DFT results

| formula | space group | expt. | theory | result |
|---|---|---|---|---|
| SrLu₂HfO₆ | #146 | - | HSE06 | calculated min. direct gap 6.11 eV |
| Ac₃BiTe₆ | #167 | - | HSE06 | calculated bandgap energy 1.4 eV |
| MnThF₆ | #65 | - | r2SCAN | maximum local magnetic moment 4.41 Bohr magnetons; saturation magnetisation μ_0M_s 0.00 T; min(E_non-FM) − EFM -4 meV per magnetic atom |
| Sr₂MgOsO₆ | #87 | - | r2SCAN | V/N 12 Å3/atom |
| Sc₄Hf₃Os₅ | #123 | - | r2SCAN | V/N 18 Å3/atom |
| CdCl2-type CdBr₂ | - | band gap 4.47 eV | HSE06 | calculated min. direct gap 4.13 eV |
| CaLaMn₂Ge₄ | #119 | - | r2SCAN | density 5.76 g/cm³; E_coh per atom 4.08 eV/atom; DOS at EF 0.332 per eV per atom |
| K₂RuN₂ | #139 | - | PBE | calculated bandgap energy 0.0 eV |
| HfSiS | #129 | - | PBE | density 7.88 g/cm³; E_coh per atom 5.82 eV/atom; DOS at EF 0.14 per eV per atom |
| Cs₂KYBr₆ | #225 | - | r2SCAN0 | calculated bandgap energy 6.6 eV |
| TaWReRu | #216 | - | r2SCAN | density 17.45 g/cm³; E_coh per atom 7.53 eV/atom; DOS at EF 0.80 per eV per atom |
| RbSrBi | #189 | - | r2SCAN+rVV10 | magnetic moment 0.0 μB/atom |
| CsCoScTe₃ | #63 | - | r2SCAN | calculated bandgap energy 0.7 eV |
| Zn₂MnPCl₃ | #25 | - | r2SCAN | maximum local magnetic moment 3.58 Bohr magnetons; saturation magnetisation μ_0M_s 0.00 T; min(E_non-FM) − EFM -413 meV per magnetic atom |
| KAlSiO₄ | #166 | - | r2SCAN+rVV10 | magnetic moment 0.0 μB/atom |
| NbBO₄ | #141 | - | GW (G0W0 from r2SCAN) | calculated bandgap energy 4.3 eV |
| ZrRuAs | #189 | - | r2SCAN+rVV10 | magnetic moment 0.0 μB/atom |
| BaCa₂Bi₂ | #164 | - | HSE06 | calculated bandgap energy 1.6 eV |
| LiLuO₂ | #10 | - | PBE0 | calculated min. direct gap 6.39 eV; density 7.05 g/cm³; decomposition energy (negative if stable) 91 meV atom⁻¹ |
| Cu2Pd3F10 | P21/c | - | r2SCANh | calculated min. direct gap 2.61 eV; density 5.49 g/cm³ |
| L10 MnGa | #123 | MnGa (L1_0, P4/mmm): saturation magnetisation 0.78 T | r2SCAN | maximum local magnetic moment 3.44 Bohr magnetons; saturation magnetisation μ_0M_s 0.00 T; absolute spin polarisation at the Fermi level 0.0 %; min(E_non-FM) − EFM -73 meV per magnetic atom |
| Si₃As₄S₁₂ | #215 | - | r2SCAN | density 1.60 g/cm³; E_coh per atom 3.45 eV/atom |
| GdTaWB₆ | #183 | - | PBE | V/N 10 Å3/atom |
| Sr₂CrOsO₆ | #51 | - | r2SCAN linear response, mean field | molecular-field Néel point from a linear-response calculation 737 K |
| VNiOs2 | Cmcm | - | r2SCAN | heat of formation -0.2 eV/atom |
| Na₃LaBr₆ | #146 | - | HSE06 | calculated bandgap energy 5.7 eV |
| FeOCl·H2O | Aem2 | - | r2SCAN+rVV10 | decomposition energy (negative if stable) 80 meV atom⁻¹ |
| Rb₂NaYbF₆ | #225 | - | HSE06 | heat of formation -3.4 eV/atom |
| HgSi₂F₆ | #14 | - | HSE06 | calculated bandgap energy 4.9 eV |
| Gd₂Ni₃B₆ | #65 | - | r2SCAN | heat of formation -0.6 eV/atom |
| Mg₃V₂B₁₀ | #65 | - | PBE | heat of formation -0.4 eV/atom |
| ordered W₀.₅Mo₀.₅O₃ | #7 | - | r2SCAN+U | calculated bandgap energy 2.2 eV |